formula & case & theory & remark & result \\
\hline
h-BN & Al_B-B_N pair, at the measured lattice, charge -2, atom: B with 3 B at 1.60 to 1.79 Å and 1 Al at 1.88 Å, part of the defect & r2SCAN & - & ground-state Bader charge of B -0.23 e; Δq_Bader(B) relative to the pristine bulk -2.45 e \\
single B atom inserted into amorphous Ti35Al15N50 & in one cell, at the highest saddle of the easiest endless path, with nearby atoms N 1.37, Ti 2.00, Ti 2.06, Ti 2.18, Ti 2.40 Å away & r2SCAN & a learned potential made the glass & QTAIM charge on B 0.21 e; approximate volume change per added B atom 13.6 Å^3; difference in total cell moment, with added B minus host alone -0.69 μB; largest single-atom displacement in the host matrix (species: Ti) 0.54 Å \\